r2SCAN meta-GGA predicts that an O atom (bonded to 1 In, 1 Ga and 1 Zn at 1.86 to 2.10 Å) in low-density amorphous InGaZnO4 (5.53 g/cm³) (melt-quench model no. 8, without defects) (remark: such values missed their lab check; a learned potential made the glass) has a C_Q(¹⁷O) of 4.34 MHz and a quadrupole asymmetry parameter η of 0.02.